formula	space group	measured	method	remark	result
Li6Nb2O7	P-1, No. 2	-	r²SCAN	-	4d-projected electron count per Nb site in the occupied bands 3.0; niobium 4d band centre (filled states only, valence band top at zero) -5.04 eV; 2p-projected electron count per O site in the occupied bands 5.1; oxygen 2p band centre (filled states only, valence band top at zero) -5.12 eV
GeO	Pca21	GeO (amorphous): refractive index = 1.78	r2SCAN+rVV10 shifted to the HSE06 gap	-	static index of refraction (electronic only) 2.24; electronic part of the relative permittivity (εel) 5.01; optical constant n at 589 nm 2.36; static electronic birefringence 0.024; optical birefringence at 589 nm 0.018; νd 13
Na2NpRh2S6	C2/m, No. 12	-	r²SCAN	-	sulfur 3p band centre (filled states only, valence band top at zero) -3.02 eV
Ga2NdNi	Cmmm, No. 65	-	r²SCAN	-	shear modulus 54.9 GPa; modulus of elasticity 139 GPa; Poisson ratio (ν) 0.26; calculated density 7.53 g/cm3; inverse volume compressibility 97.4 GPa; universal anisotropy index (5G_V/GR + KV/KR − 6) 0.23
Cu2Fe2Ge4O13	P21/m	-	r2SCAN+U	-	stiffness coefficient c44 40.8 GPa; stiffness coefficient c55 51.0 GPa; stiffness coefficient c66 41.9 GPa; stiffness coefficient c15 9.2 GPa; stiffness coefficient c25 10.0 GPa; stiffness coefficient c35 10.7 GPa
Sc2Pd3Pt3	Pmmm	-	r²SCAN	-	formation energy -1.00 eV per atom
MnCmTeO6	C2/c	-	HSE	-	calculated smallest direct band-gap energy Eg,dir 3.05 eV; calculated band-gap energy (incl. SOC) 2.97 eV
Tl3PrS3	P21/m	-	HSE	4f levels left out	calculated energy band gap 1.76 eV